[TM] L12 titanium trialuminide (space group No. 221), Na_Ti, 1/8 substitution: density of states within about 0.4 eV of the Fermi level = 0.479 states/eV per atom
[DFT (LDA)] Al3IrHf2(10-10) surface (space group No. 194), 9.0 Å thin film: density of states within about 0.2 eV of the Fermi level = 0.900 states/eV per atom
[HISS] Al7AgCa2 (space group No. 99), Ca_Al^0 (site 1 of 5), 40-atom simulation cell: density of states within about 0.4 eV of the Fermi level = 0.229 states/eV per atom
[HSE06+D3] Pt2Hf3Se10 (space group No. 12), ultrathin sheet, 2L: electron affinity = 4.52 eV
[hybrid DFT (HSE06)] Pt7Rh2(10-10) surface (space group No. 162), 4.1 Å thin film: work function = 5.05 eV
[DFT (r2SCAN)] HgCdMgTe3 (space group No. 8): calculated widest gap near the Fermi level = 1.125 eV, calculated gap between filled and empty levels = 1.125 eV
[PET-MAD-S 1.6 (machine-learned potential)] strontium zinc oxide(1 0 0) surface (space group No. 62), 8.7 Å thin film (remark: doubtful: the cells may differ in a second way, such as a distortion that only some of them made, so their differences needn't come from the stated change): surface energy = 1.24 J/m²
[DFT (LDA)] Sn2CdPbS4 (space group No. 12) (remark: doubtful: the gap is so narrow that the bands may be inverted): hole mass (harmonic mean over directions) = 0.208 m_e
[r2SCAN+D3(BJ)] Pt4SSe5Te2 (space group No. 6), Va_Pt^0 (next to 1 S, 3 Se and 2 Te), 24-atom simulation cell: density of states within about 0.4 eV of the Fermi level = 0.297 states/eV per atom
[DFT (PBEsol)] Sr2CoTcO6 (space group I4/m) (remark: not the ground state): elastic constant C44 = -200.9 GPa, largest spin moment on one atom = 2.486 μB
[hybrid DFT (HSE06)] ZnTi2Ge3(1 1 0) surface (space group No. 38), 7.7 Å thin film: work function = 4.22 eV
[DFT (r2SCAN)] delafossite YCuO2 (space group R-3m), Si substituting for O, 3.12% Si: net spin moment of the cell = 2 μB, largest spin moment on one atom = 0.342 μB
[DFT (r2SCAN)] Ni2AgIn (space group P-3m1), (10-10) surface, 5.8 Å film: work function = 4.19 eV
[rVV10] FeCuAl (space group P4/nmm): density of states within about 0.2 eV of the Fermi level = 0.448 states/eV per atom, spin polarisation near the Fermi level = -4.17 %, largest spin moment on one atom = 2.039 μB
[optPBE-vdW] CaCo2Sb2 (space group I4/mmm), (100) surface, 8.5 Å film: density of states within about 0.2 eV of the Fermi level = 0.863 states/eV per atom, spin polarisation near the Fermi level = -33.06 %, largest spin moment on one atom = 1.265 μB
[HSE06+D3] LaOAt (space group No. 129), ultrathin sheet, 1L: electron affinity = 2.19 eV
[DFT (LDA)] RhMg2Si(10-10) surface (space group No. 194), 10.8 Å thin film: calculated band gap = 0.00 eV
[DFT (r2SCAN)] AlNaPH (space group No. 186), Va_P^0, 72-atom simulation cell: mean outward shift of the defect site's first shell of neighbours = -0.241 Å, largest shift of a host atom = 0.253 Å
[DFT (PBEsol)] Cd2ZnTe3 (space group No. 36): volume = 31.7 Å³ per atom
[DFT (r2SCAN)] Pd2BaSb2(1 0 0) surface (space group No. 129), 7.1 Å thin film: density of states within about 0.2 eV of the Fermi level = 0.672 states/eV per atom
[hybrid DFT (HSE06)] SnGaMn, (001) surface slab, approximately 12 Å thick, with Ge on the outermost Sn sites (remark: doubtful): work function = 4.74 eV
[DFT (PBEsol)] TlRuF6(11-20) surface (space group No. 166), 7.7 Å thin film: surface energy = 0.05 J/m²
[DFT (PBEsol)] NiFe8Y2La (space group No. 160) (remark: doubtful: the average over energy may be far from the value at the Fermi level itself, and can even change the other way): density of states within about 0.4 eV of the Fermi level = 1.082 states/eV per atom
[EV93] BiSbS3 (space group No. 12): hole mass (harmonic mean over directions) = 3.814 m_e
[hybrid DFT (HSE06)] Ga8Ni3Ca3 (space group No. 2), Zn_Ga (7-fold site), 1/16 substitution: density of states within about 0.4 eV of the Fermi level = 0.268 states/eV per atom
[MVS] AlPdPt2 (space group No. 69), Al_Pt^0 (12-fold site), 32-atom simulation cell: density of states within about 0.4 eV of the Fermi level = 0.426 states/eV per atom
[DFT (r2SCAN)] Ti3Pt5Ag4 (space group Cm) (remark: doubtful: it includes the strain energy of another functional's geometry): energy of mixing from Pt2Ag and Ti2Ag in the Cmmm structure = -402.1 meV/atom
[DFT (r2SCAN)] scheelite lutetium orthovanadate, Ti_Lu, 1/4 substitution: lattice constant a = 4.895 Å, lattice constant c = 10.89 Å, mean distance from the doped site to its 8 nearest neighbours = 2.155 Å, change in volume per atom = -3.946 %
[DFT (r2SCAN)] Al7Cu2Ca3(1 0 0) surface (space group No. 12), 9.0 Å thin film: density of states within about 0.2 eV of the Fermi level = 0.417 states/eV per atom
[HSEsol] potassium chromium disulfide(11-20) surface (space group No. 164), 5.4 Å thin film: electron affinity = 2.91 eV
[DFT (PBEsol)] PtGaAl4 (space group I41/amd), (110) surface, 4.2 Å film: surface energy = 1.28 J/m²
[HSE03] MoNbAs4 (space group No. 10): calculated band gap = 0.00 eV